First-principles data

With LAK on r²SCAN geometries, we obtain for an In atom (bonded to 6 O at 2.09 to 2.38 Å) in amorphous-phase InGaZnO4 (quenched, defect-free, sample ID 2) (remark: such values missed their lab check, which had only other elements; a learned potential made the glass) a ¹¹⁵In NMR quadrupolar coupling parameter C_Q of 192 MHz.